Q: What does MS1 give for thortveitite-type scandium digermanate ((100) plane strained biaxially by -0.75%)?
A: The volume is 12.6 Å3/atom.

Task: estimate the WC result for CdPdAu₆ (space group I4/mmm) (under 4 GPa pressure) (remark: doubtful).
Answer: density of states within about 0.2 eV of the Fermi energy 0.307 states/eV per atom

Task: estimate the MACE-MPA-0 (machine-learned potential) result for Nb₆C₂O₃N (space group Cm) (remark: doubtful: it relaxed to a cell whose proportions differ from the given one's by over 8%).
Answer: formation energy -1.17 eV atom⁻¹

Task: estimate the HSE03 result for Au4Ag2ZnCd (space group I4/mmm) (+3% uniaxial strain along [110]).
Answer: volume 17.7 Å3/atom

Task: estimate the PBEsol on HSE06 bands with spin–orbit coupling result for Ge₂Si (space group I4₁/amd) ((110) plane strained biaxially by +1%).
Answer: hole mobility μh at 300 K (averaged over directions) 7298 cm² V⁻¹ s⁻¹ and average hole drift mobility in the plane of strain at 300 K 5954 cm² V⁻¹ s⁻¹

Q: What does AM05 give for GaBNP (space group P3m1) (under 8 GPa pressure)?
A: The theoretical energy gap is 0.61 eV.

Q: What does PET-OMAD-S+D3(BJ) (machine-learned potential) give for Cd₆SeS₃Te₂ (space group C2) ([100], [010] shear strain component = +2.4%)?
A: The lowest zone-center optical phonon frequency (negative if imaginary) is 30.08 1/cm.

Task: estimate the r2SCAN+D3(BJ) result for Ca₄H₆BrCl (space group C2/m).
Answer: static dielectric constant κ 12.6